First-principles data

At the TASK level, Mo substituting for Si in CdI2-type SiS2 (P-3m1) (1 in 9) shows a total spin moment m_s of the cell of 2 Bohr magnetons and a max. atomic spin moment m_s of 1.757 Bohr magnetons. At the r²SCAN+D3(BJ) level, a neutral indium vacancy in InAl5PAs5 (P3m1, No. 156) (48-atom cell) shows a total spin moment m_s of the cell of 0.998 Bohr magnetons and a max. atomic spin moment m_s of 0.420 Bohr magnetons. At the DFT-r2SCAN level, iridium at the zinc position in LiNbO3-type zinc metatitanate (1 in 8) shows a total spin moment m_s of the cell of 1 Bohr magnetons and a max. atomic spin moment m_s of 0.122 Bohr magnetons. At the DFT-r2SCAN level, strontium at the yttrium position in Y2C3N6 (R-3c, No. 167) (1 in 8) shows a total spin moment m_s of the cell of 1 Bohr magnetons and a max. atomic spin moment m_s of 0.051 Bohr magnetons. At the DFT-PBEsol level, tin at the lithium position in antifluorite lithia (6.25% Sn) shows a total spin moment m_s of the cell of 0.969 Bohr magnetons and a max. atomic spin moment m_s of 0.136 Bohr magnetons. At the mBJ level, nitrogen at the oxygen position (next to 3 Mg and 3 Zn) in MgZn3O4 (magnesium zinc oxide) (P2_1/m, No. 11) (1 in 16) shows a total spin moment m_s of the cell of 1 Bohr magnetons and a max. atomic spin moment m_s of 0.516 Bohr magnetons. According to DD-RSH-CAM, a neutral gold vacancy in Cs3Au2I (cesium gold iodide) (P4/mmm, No. 123) (24-atom cell) (remark: doubtful) has a total spin moment m_s of the cell of 0.250 Bohr magnetons and a max. atomic spin moment m_s of 0.003 Bohr magnetons. At the DFT-r2SCAN level, antimony at the magnesium position in Ba2MgH6 (barium magnesium hydride) (Fm-3m, No. 225) (1 in 8) shows a total spin moment m_s of the cell of 1 Bohr magnetons and a max. atomic spin moment m_s of 0.071 Bohr magnetons. At the DFT (LDA) level, Bi substituting for Ge in Mg2GeO4 (Imma) (12.5% Bi) shows a total spin moment m_s of the cell of 0.926 Bohr magnetons and a max. atomic spin moment m_s of 0.218 Bohr magnetons. According to GAM, a neutral magnesium antisite on the indium site (site 2 of 2) in MgIn2SnO6 (magnesium indium tin oxide) (R3, No. 146) (40-atom cell) has a total spin moment m_s of the cell of 1 Bohr magnetons and a max. atomic spin moment m_s of 0.086 Bohr magnetons. At the TASK level, Cu substituting for Mn in MgMnC2O6 (R-3) (1 in 4) (remark: doubtful: the moment doesn't fit the electron count, so bands are partly filled on this k-mesh) shows a total spin moment m_s of the cell of 15.9 Bohr magnetons and a max. atomic spin moment m_s of 4.657 Bohr magnetons. According to DFT-PBEsol, Se substituting for I in Cs5Br3I2 (C2/m) (1 in 6) has a total spin moment m_s of the cell of 1 Bohr magnetons and a max. atomic spin moment m_s of 0.860 Bohr magnetons. According to DFT-r2SCAN, Ti substituting for Ca in orthorhombic CaZrO3 (Pnma) (1 in 8) has a total spin moment m_s of the cell of 2 Bohr magnetons and a max. atomic spin moment m_s of 1.379 Bohr magnetons. At the DFT-PBEsol level, germanium at the bismuth position in Cs4Au2AsBi (Amm2, No. 38) (1 in 4) shows a total spin moment m_s of the cell of 1 Bohr magnetons and a max. atomic spin moment m_s of 0.191 Bohr magnetons. At the DFT-HSE06 level, cobalt at the nickel position in NiAl2O4 (nickel aluminum oxide) (Fd-3m, No. 227) (25% Co) shows a total spin moment m_s of the cell of 9 Bohr magnetons and a max. atomic spin moment m_s of 2.696 Bohr magnetons. According to DFT-HSE06, a neutral copper interstitial defect in Ba2ZrGeO6 (Fm-3m, No. 225) (40-atom cell) (remark: doubtful) has a total spin moment m_s of the cell of 0.000 Bohr magnetons and a max. atomic spin moment m_s of 0.000 Bohr magnetons. According to DFT-r2SCAN, silicon at the aluminum position in NaAlI4 (sodium aluminum iodide) (I-4, No. 82) (1 in 8) has a total spin moment m_s of the cell of 1 Bohr magnetons and a max. atomic spin moment m_s of 0.257 Bohr magnetons. According to r²SCAN+D4, a neutral aluminum antisite on the antimony site in Ga2Al2P3Sb (P3m1, No. 156) (32-atom cell) (remark: doubtful) has a total spin moment m_s of the cell of 0.222 Bohr magnetons and a max. atomic spin moment m_s of 0.038 Bohr magnetons. According to rev-vdW-DF2, chromium at the silicon position (site 1 of 2) in SiSe2 (silicon(IV) selenide) (P2_1/c, No. 14) (1 in 8) has a total spin moment m_s of the cell of 2 Bohr magnetons and a max. atomic spin moment m_s of 2.027 Bohr magnetons. At the DFT-PBEsol level, Fe substituting for P in Ag3PSe4 (Pmn21) (1 in 4) shows a total spin moment m_s of the cell of 3 Bohr magnetons and a max. atomic spin moment m_s of 2.351 Bohr magnetons. At the DFT-r2SCAN level, a neutral barium self-interstitial in BaCrP2O7 (P-1, No. 2) (44-atom cell) shows a total spin moment m_s of the cell of 18 Bohr magnetons and a max. atomic spin moment m_s of 3.928 Bohr magnetons. According to DFT (LDA), a neutral zinc vacancy (site 3 of 7) in Zn7S4Te3 (R3m, No. 160) (42-atom cell) (remark: doubtful) has a total spin moment m_s of the cell of 0.004 Bohr magnetons. At the DFT-PBEsol level, titanium at the aluminum position (site 1 of 2) in InAl2As3 (indium aluminum arsenide) (Cc, No. 9) (1 in 12) shows a total spin moment m_s of the cell of 1 Bohr magnetons and a max. atomic spin moment m_s of 0.728 Bohr magnetons. According to DFT-r2SCAN, Ir substituting for Cu in 2H-YCuO2 (P63/mmc) (25% Ir) (remark: doubtful: the moment doesn't fit the electron count, so bands are partly filled on this k-mesh) has a total spin moment m_s of the cell of 1.156 Bohr magnetons and a max. atomic spin moment m_s of 0.759 Bohr magnetons.